Calculated properties

SCAN0 predicts that AlInSbBi [Pmm2] (remark: doubtful: it includes the strain energy of another functional's geometry) has an E_mix (ref. In2SbBi and Al2SbBi, both P-4m2) of 20.31 meV/atom.